Computed values

Q: What does r2SCAN+D3(BJ) give for the (11-20) face of MgLuAlO4 [R3m] (5.0 Å film)?
A: The surface energy γ is 1.62 J/m^2.

Q: What does rVV10 give for the (100) face of BaMgPt2Al [I-4m2] (8.6 Å film) (remark: doubtful)?
A: The density of states within about 0.2 eV of the Fermi energy is 0.478 states/eV per atom.

Task: estimate the r2SCAN meta-GGA result for Tl2O6BrCl [R3m].
Answer: E_f -0.30 eV per atom

Task: estimate the DFT (PBEsol) result for TiVMo2N4 [P3m1].
Answer: calculated energy gap 0.00 eV

Task: estimate the EAM (force field) result for ZrTi2Fe3 [P4/mmm] (remark: without LO-TO splitting).
Answer: maximum zone-center phonon frequency (no LO-TO splitting) 263 cm^-1

Q: What does DFT (PBEsol) give for the (001) face of CaPd4P2 [P42/mnm] (9.2 Å film)?
A: The surface energy γ is 1.43 J/m^2.

Q: What does r2SCAN meta-GGA give for a Sn-for-Sb substitution in Zr4Bi2Sb [I-42d] (1 in 4)?
A: The substitutional energy is 0.48 eV.

Q: What does SOGGA give for Sb substituting for Mg (site 3 of 3) in Mg3Cd2Zn3S8 [Pm] (1 in 6) (remark: doubtful: it includes the strain energy of another functional's geometry)?
A: The substitutional energy is 4.20 eV.